DFT results

| compound | symmetry | case | theory | result |
|---|---|---|---|---|
| pyrophanite (MnTiO3) | R-3 | - | r2SCAN+U | ΔG(*OH) 0.87 eV; overpotential for the oxygen evolution reaction (OER) 0.53 V; free energy change from *OH to *O 1.76 eV; absolute deviation of ΔG_O − ΔG_OH from 1.6 eV 0.16 eV |
| K2Fe4O7 | P-31m | - | r2SCAN+U | ΔG(*OH) 0.73 eV; overpotential for the oxygen evolution reaction (OER) 0.98 V; free energy change from *OH to *O 2.21 eV; absolute deviation of ΔG_O − ΔG_OH from 1.6 eV 0.61 eV |
| Fe4Mg3O24V6 | P-1 | - | r2SCAN+U | ΔG(*OH) 2.52 eV; overpotential for the oxygen evolution reaction (OER) 1.29 V; free energy change from *OH to *O 2.26 eV |
| Fe7O18Ti5 | P1 | - | r2SCAN | ΔG(*OH) -0.19 eV; overpotential for the oxygen evolution reaction (OER) 0.63 V; free energy change from *OH to *O 1.86 eV; absolute deviation of ΔG_O − ΔG_OH from 1.6 eV 0.26 eV |
| Ba2MnO3 | C2/c | face: (0 1 0) | r2SCAN+U | ΔG(*OH) -0.43 eV |
| LuO4W | P2/c | - | r2SCAN+U | ΔG(*OH) -0.33 eV; overpotential for the oxygen evolution reaction (OER) 2.13 V; free energy change from *OH to *O 0.03 eV |
| Fe2TiO5 | Cmcm | - | r2SCAN+U | ΔG(*OH) 1.52 eV; overpotential for the oxygen evolution reaction (OER) 1.00 V; free energy change from *OH to *O 2.23 eV; absolute deviation of ΔG_O − ΔG_OH from 1.6 eV 0.63 eV |
| wolframite NiO4W | - | - | r2SCAN+U | ΔG(*OH) 2.11 eV; overpotential for the oxygen evolution reaction (OER) 0.89 V; free energy change from *OH to *O 2.12 eV |